DFT results

DFT (PBEsol) run on monoclinic YSc2InGa2N6 [Cm] (remark: doubtful: the cell and its end members may not have kept one structure) finished: Sc3InGa2N6–Y3InGa2N6 mixing energy (Cm endmembers as reference) = 26.49 meV atom⁻¹